AgCuCdSiSe4 [I-4] by HSE06 => E_f -0.5 eV per atom
cadmium mercury zinc sulfide (Cd2HgZnS4) [P3m1, no. 156] by PET-MAD-S 1.6+D3(BJ) (machine-learned potential) => bulk elastic modulus 64 GPa
tantalum niobium nitride (TaNbN2) [Fmmm, no. 69] by r²SCAN+SOC => E_f -0.8 eV per atom
KGaGeS4 [I-4] by AK13 => average high-frequency dielectric constant 3.954, static refractive index n(0) averaged over directions 1.989, ne − no -0.065
Ir-Pd compound IrPd3 [I4/mmm, no. 139] by HSE03 => density of states within about 0.2 eV of the Fermi energy 0.974 states/eV per atom, avg. Fermi velocity vF 3.655 10⁵ m/s
HfZrGe2Sb2 [Imma] by r2SCAN => E_f -0.6 eV per atom
LuCdPO [R-3m], on the lattice of LuZnPO by HSE06 => computed minimum direct energy gap 1.300 eV
ytterbium silver platinum antimonide (Yb4AgPt3Sb4) [P-43m, no. 215] by PET-OMat-S (machine-learned potential) => E_f -1.0 eV per atom
manganese aluminum silicide (Mn2AlSi) [I4mm, no. 107] by PBEsol => min. optical phonon freq. at Γ (imag. as negative) 175.3 cm-1
ZnCd2S2Te [I-4m2, no. 119] by r2SCAN => atomic volume 26 Å3/atom
Ag2BrCl [Cmmm, no. 65] by PBEsol => atomic volume 28 Å3/atom
Fe-Ir compound FeIr3 [P63/mmc, no. 194] by HSE06 (remark: not the ground state) => computed band-gap energy 0.0 eV
Al4P3As [R-3m, no. 166] by LDA => density of states within about 0.2 eV of the Fermi energy 0.321 states/eV per atom
SrHfV2O8 [C2/m], -0.75% uniaxial strain along [001] by rSCAN => computed band-gap energy 3.4 eV
PbZrF6 (lead hexafluorozirconate) [Fm-3m, no. 225] by DD-RSH-CAM => computed minimum direct energy gap 9.928 eV
Ni-Au-Ga compound Ni2AuGa [Fm-3m, no. 225] by LAK => density of states within about 0.2 eV of the Fermi energy 0.581 states/eV per atom, avg. Fermi velocity vF 5.521 10⁵ m/s
HgIn4Sb4S [R3m] by PET-OMat-S (machine-learned potential) => atomic volume 35 Å3/atom
NbO [P-6m2] by PBEsol => E_f -1.6 eV per atom [lab value: NbO (NaCl type with ordered vacancies): formation enthalpy = -419.65 kJ/mol (298.15 K, third-law average of equilibrium studies, high-temperature equilibrium emf)]
Pd-Au compound Pd4Au [Immm, no. 71], +1% biaxial strain in the (010) plane by PBEsol (remark: without LO-TO splitting) => top zone-centre optical mode 209 cm-1
Zn2STe [P3m1, no. 156], -2.4% biaxial strain in the (11-20) plane by HSE06 => strain along the (11-20) plane normal 2.075 %
cobalt nickel oxide (CoNiO3) [R-3, no. 148] by CHGNet 0.3.0 (machine-learned potential) (remark: without LO-TO splitting) => top zone-centre optical mode 483 cm-1
Al2In2SbAs3 [Cm, no. 8] by SCAN+rVV10 => electron effective mass m* 0.07 m_e
magnesium scandium carbide (MgSc3C) [Pm-3m, no. 221] by LDA (remark: without LO-TO splitting) => top zone-centre optical mode 379 cm-1
B2Al5As4Sb3 [R3m, no. 160] by r2SCAN => min. optical phonon freq. at Γ (imag. as negative) 37.96 cm-1